DFT results

We ran DFT (LDA) on AlGa2InO6 (No. 146) and found that its unit-cell parameter a is 5.034 Å and its length of lattice vector c is 13.50 Å.
When CdSnTe2 (No. 166) is calculated with DFT (LDA), the unit-cell parameter a is 4.318 Å, the length of lattice vector c is 20.83 Å, the mass density is 7.203 g/cm^3, the mean NN distance is 3.012 Å and the shortest interatomic contact is 2.986 Å.